DFT results

At the LDA (VWN) level, TiAsCl (space group P3m1) shows a calculated smallest direct gap of 0.819 eV.

According to GGA-PBE, K2HgO2 (space group I4/mmm) has a calculated band gap of 2.23 eV.